## N on O's site in amorphous In-Ga-Zn oxide (In:Ga:Zn = 1:1:4), at an O site originally bonded to Ga at 1.84 Å, Ga at 1.88 Å, Zn at 2.02 Å, Zn at 2.25 Å
DFT-HSE06 results
remark: a learned potential made the glass; not checked against measurements, and a related check on crystals missed; the RPA puts such levels lower in energy; one site in one model; includes a lasting rearrangement of the glass
transition level below conduction band (+1/-1): 0.70 eV

## clean Mo(110), reaction C2H5S* + H2 → C2H6S + H* at a full inhibitor layer of diethyl sulfide (bound by Et2S → C2H5S* + C2H5*; 2.6 per nm²), 1.54 nm² periodic slab model
optB88-vdW//r²SCAN+rVV10 results
remark: r2SCAN+rVV10 missed its lab check on layers' densities and losses; the reference surface relaxed to a lower form; the saddle may be that of another motion
activation barrier (from the adsorbed state): 0.66 eV
transition-state energy (relative to the separated reactants): 0.57 eV
largest barrier from a minimum on the path itself: 1.67 eV

## indium(III) nitride in P63mc, Be replacing In at the I1 fault, (0001) plane,, net charge -1 e
DFT-r2SCAN results
Bader charge of Be (on the site nearest the fault plane): 1.74 e
distance from Be to its nearest atom (on the site nearest the fault plane): 1.87 Å
Bader charge of Be (far from the fault): 1.74 e
distance from Be to its nearest atom (far from the fault): 1.857 Å

## free-standing HfO2 slab (parent phase: polar orthorhombic Pca21, orientation: (001), cation layers: 4), polar axis along c, 1×2 cell, 1 O²⁻ moved from the negative to the positive face per 52 Å² cell, face polarity as cut
PBEsol on r²SCAN+rVV10 geometries results
remark: not checked against measurements; the film left that phase as it relaxed, and what it became depends on the search; rough, as the bare film leaves this phase
energy change from the bare film (per pair of charges put on the faces, negative if favorable): -0.064 eV